Calculated properties

compound  space group  functional  result
Sr3Ni7B2  R-3m  r2SCAN  resistivity–mean free path product along the worst axis 53.6 ×10⁻¹⁶ Ω m²
NaPaN2  R-3m  r2SCAN shifted to the HSE06 gap  direct absorption onset at α = 1 μm⁻¹ 3.94 eV; calculated optical absorption onset relative to E_g 0.44 eV; direct absorption onset at α = 10 μm⁻¹ 4.07 eV; direct absorption coefficient at 589 nm 0.00 per μm; photovoltaic efficiency limit of a 0.5 μm film from direct optical transitions 0.1 %
BaAu2Al2  I4/mmm  r2SCAN  Au–Al nearest-neighbor distance 2.59 Å; Ba–Au nearest-neighbor distance 3.55 Å
CsFeZrSe3  P21/m  r2SCAN+rVV10  spacing between the uppermost valence band and the next one of like spin 0.00 eV
Sr2Bi2Te5  P-3m1  r2SCAN+rVV10  electron effective mass m* 0.26 m_0
KPbBrF2  Cmcm  r2SCAN  ⟨q_Bader⟩(K) 0.87 e; ⟨q_Bader⟩(Pb) 1.49 e; ⟨q_Bader⟩(Br) -0.77 e; ⟨q_Bader⟩(F) -0.79 e
Cu15ZnAl4  P4/mmm  r2SCAN  volume 12.0 Å³/atom
Mg13Ag2  P-1  r2SCAN  formation energy from the elements -0.04 eV per atom
AgRhSe4  P2/m  r2SCAN  ε_2 at 3 eV excluding the intraband (Drude) term 12; ε_2 at 5 eV excluding the intraband (Drude) term 3.8
YHf3Rh4  R-3m  r2SCAN  unscreened plasma energy of the conduction electrons 3.69 eV; lowest of the three principal unscreened plasma energies 3.11 eV; ħω of the lowest plasmon 12.68 eV; Q_LSP (−ε′/ε″) at 633 nm 0.15; solar-weighted absorptance of an optically thick sample 43 %; VLT (10 nm film) 30 %
C16H13N3S  P-1  r2SCAN+rVV10  elastic modulus c45 0.5 GPa; elastic modulus c46 -2.0 GPa; elastic modulus c56 -0.6 GPa
La5In2Sb  I4/mcm  r2SCAN  calculated electronic band gap 0.00 eV
CaZnCl4  I41/a  r2SCAN  electron effective mass m* 0.53 m_0
RuIr2  P-3m1  r2SCAN  unscreened plasma energy of the conduction electrons 9.62 eV; lowest of the three principal unscreened plasma energies 8.51 eV; Q_LSP (−ε′/ε″) at 633 nm 0.64; solar-weighted absorptance of an optically thick sample 20 %; VLT (10 nm film) 8 %; bandwidth of hyperbolic dispersion 0.00 eV
CaLaCo4Si2  P-6m2  r2SCAN  maximum spin moment within an atomic sphere 1.66 μ_B; min E(other magnetic orders) − min E(altermagnetic orders) -5.8 meV per magnetic atom
NiPt3  R-3m  r2SCAN  site-resolved magnetic moment (Ni) 1.12 μ_B